| crystal | space group | case | theory | result |
|---|---|---|---|---|
| Cs2Ba2(CO3)3 | I2_13, #199 | - | r2SCAN+rVV10 | magnetic moment 0.00 μB/atom |
| ilmenite CdSnO3 | R-3, #148 | - | r²SCAN | formation energy -1.64 eV/atom |
| GdMnAl4 | Cmcm, #63 | - | r²SCAN | root-mean-square Fermi velocity 3.83 10⁵ m/s; plasma frequency along a 3.87 eV; plasma frequency along b 2.15 eV; plasma frequency along c 2.89 eV |
| Ba2Al7Si | P-4m2, #115 | - | r²SCAN | formation energy -0.26 eV/atom |
| Tb5Se4 | R-3m, #166 | - | r2SCAN+rVV10 | shear modulus 31 GPa; Young's modulus 82 GPa |
| TlLa(CO3)2 | C2/c, #15 | - | r2SCAN+rVV10 | magnetic moment 0.00 μB/atom |
| Cu2ZnSiSe2S2 | C2, #5 | Co incorporated on the Cu sublattice | r2SCAN, against HSE06's band edges | defect's donor level, below the conduction-band bottom 1.17 eV; defect's deepest level, from the nearer band edge 0.89 eV; peak of the defect's emission 0.95 eV; defect's classical barrier to capture 1.05 eV |
| Ag4Hg3Sn2Se9 | P1, #1 | - | G0W0 from r2SCAN (with r2SCAN's spin-orbit coupling added) | calculated least direct gap by G0W0 with spin-orbit coupling 0.99 eV; calculated excess of the least direct gap over the band gap by G0W0 with spin-orbit coupling 0.00 eV |